DFT results

According to r2SCAN+rVV10, tetrakis(dimethylamido)hafnium adsorbed on a full inhibitor layer of hexanethiol (bound by HexSH → C6H13S* + ½ H2; 6.1 per nm²) on W (110), bare (1.48 nm² cell) (remark: not checked against measurements) has a molecular E_ads, negative for exothermic adsorption of -0.52 eV.
According to rev-vdW-DF2//r2SCAN+rVV10, tricarbonyl(trimethylenemethane)ruthenium adsorbed on a full inhibitor layer of phenol (bound by phenol → C6H5O* + ½ H2; 5.6 per nm²), less one molecule per cell, on bare (100) face of TiN (1.78 nm² cell) (remark: not checked against measurements) has a molecular E_ads, negative for exothermic adsorption of -0.72 eV.
At the ωB97M-V//r2SCAN+rVV10 level, tris(methylcyclopentadienyl)yttrium adsorbed on a full inhibitor layer of aniline (bound by aniline + OH* → C6H6N* + H2O; 4.2 per nm²) on amorphous HfO2 with 6.7 OH per nm² (1.19 nm² cell) (remark: not checked against measurements; one patch of a glass that a learned potential made) shows a molecular E_ads, negative for exothermic adsorption of -1.02 eV.
At the optB88-vdW//r2SCAN+rVV10 level, bis(cyclopentadienyl)ruthenium adsorbed on H-terminated Ru(0001) with one H atom in every fcc hollow (1.01 nm² cell) (remark: not checked against measurements) shows a molecular E_ads, negative for exothermic adsorption of -0.67 eV.
According to rev-vdW-DF2//r2SCAN+rVV10, tricarbonyl(trimethylenemethane)ruthenium adsorbed on Cu (110), bare (1.08 nm² cell) (remark: this method missed its lab check on desorption; the adsorbed molecule has a nearly broken bond) has a molecular E_ads, negative for exothermic adsorption of -2.10 eV.
At the rev-vdW-DF2//r2SCAN+rVV10 level, tetrakis(tert-butoxo)hafnium adsorbed on amorphous Si2N2O with 1.7 NH2, 3.4 OH and 3.4 NH per nm² (1.18 nm² cell) (remark: not checked against measurements; a lower, reacted state exists; crowded by its periodic images; one patch of a glass that a learned potential made; the slab has a lower form) shows a molecular E_ads, negative for exothermic adsorption of -1.03 eV.
According to rev-vdW-DF2//r2SCAN+rVV10, tricarbonyl(trimethylenemethane)ruthenium adsorbed on α-cristobalite SiO2(101) slab terminated with OCH3 at 4.9 groups/nm² (1.63 nm² cell) (remark: not checked against measurements) has a molecular E_ads, negative for exothermic adsorption of -0.42 eV.
According to optB88-vdW//r2SCAN+rVV10, MoCl5 adsorbed on a full inhibitor layer of 3-hexyne (bound by hexyne → C6H9* + H*; 2.6 per nm²), less one molecule per cell, on clean C54-TiSi2(001) (1.57 nm² cell) (remark: not checked against measurements; the slab has a lower form) has a molecular E_ads, negative for exothermic adsorption of -5.81 eV.
At the rev-vdW-DF2//r2SCAN+rVV10 level, MoO2Cl2 adsorbed on a full inhibitor layer of butyltrihydroxysilane (bound by Si(nBu)(OH)3 → SiC4H11O3* + ½ H2; 5.2 per nm²) on Mo (110), bare (1.54 nm² cell) (remark: not checked against measurements; includes a rearrangement of the surface; the adsorbed precursor is ionized, so this holds only at about one per cell; the reference layer relaxed to a lower form) shows a molecular E_ads, negative for exothermic adsorption of -0.82 eV.
At the HSE06-D3(BJ)//r2SCAN+rVV10 level, (2,4-dimethylpentadienyl)(ethylcyclopentadienyl)ruthenium adsorbed on amorphous MoO3 with 4.1 OH/nm² (model of the native oxide on Mo) (1.46 nm² cell) (remark: not checked against measurements; an electron probably moves on adsorption; its electronic state is in doubt; one patch of a glass that a learned potential made; the adsorbed molecule is an ion) shows a molecular E_ads, negative for exothermic adsorption of -2.00 eV.
According to HSE06-D3(BJ)//r2SCAN+rVV10, MoCl5 adsorbed on a full inhibitor layer of phenol (bound by phenol → C6H5O* + H*; 1.7 per nm²) on a-Si3N4 with 4.3 NH2/nm² and 4.3 NH/nm² (1.16 nm² cell) (remark: not checked against measurements; one patch of a glass that a learned potential made; the slab has a lower form) has a molecular E_ads, negative for exothermic adsorption of -1.73 eV.